When MnCo3PbGa3 (R3) (-2% biaxial strain in the (0001) plane) is calculated with DFT (PBEsol), the calculated bandgap is 0.0 eV.
When rhombohedral ordered Hg$_{0.5}$Zn$_{0.5}$S (R3m) (+3% biaxial strain in the (0001) plane) is calculated with DFT-LDA, the ΔE vs. the undeformed cell is 13.32 meV/atom and the average in-plane stress (tensile positive) is 3.222 GPa.